crystal	space group	functional	result
SrVTeO6	P312	r²SCAN	conduction-band density-of-states effective mass 16 m₀; effective density of states at the conduction band edge at 300 K 1.6e+21 cm^-3; spacing of the two lowest conduction bands in the spin channel of the CBM 0.01 eV; m_h 6.6 m₀; hole density-of-states effective mass 6.5 m₀; valence band effective density of states N_v at 300 K 4.2e+20 cm^-3
Na2AgMnF8	Cmmm, No. 65	r²SCAN+U	formation energy from the elements -2.45 eV atom⁻¹